cesium silver yttrium fluoride (Cs₂AgYF₆) in Fm3̄m | DFT (r2SCAN) | 5p-projected electron count per Cs site in the occupied bands 5.9 | normalized first moment of the occupied Cs 5p projected density of states about the VBM -7.08 eV | 4d-projected electron count per Ag site in the occupied bands 10 | normalized first moment of the occupied Ag 4d projected density of states about the VBM -0.66 eV | 4d-projected electron count per Y site in the occupied bands 1.0 | normalized first moment of the occupied Y 4d projected density of states about the VBM -4.18 eV
intermetallic Sr₃Bi₂ in R3̄c | r²SCAN+rVV10 | magnitude of the Bi quadrupole coupling constant 29.0 MHz | highest pure quadrupole resonance frequency of bismuth 4.84 MHz
cesium indium germanide (CsInGe) in P4/nmm | DFT (r2SCAN) | reflectivity for light of wavelength 450 nm 49 % | reflectivity for light of wavelength 550 nm 52 % | reflectivity for light of wavelength 633 nm 54 % | reflectivity for light of wavelength 650 nm 53 %
aluminum tin selenide (AlSnSe₂) in I4/mcm | hybrid DFT (HSE06) | calculated electronic band gap 0.0 eV
AsOSrZn in P3̄m1 | r²SCAN + spin-orbit coupling | energy separation of the spin-split valence bands 0.00 meV | valence-band spin-splitting constant 0.00 eV Å | conduction-band spin splitting 0.00 meV | k-linear conduction-band spin-splitting coefficient 0.00 eV Å
ordered Zr₁.₅Ti₀.₅In in Cmmm | DFT (r2SCAN) | colour parameter L* 79 | colour parameter a* 2 | CIE b* 6 | C* 6
intermetallic TaRh₅ in Cmmm | DFT (r2SCAN) | incompressibility 277 GPa
Sr2Zn7Ga in P-4m2 | DFT (r2SCAN) | width of the photon-energy range with hyperbolic dispersion 0.00 eV | average interband dielectric loss factor ε″ over the 800–2500 nm band 32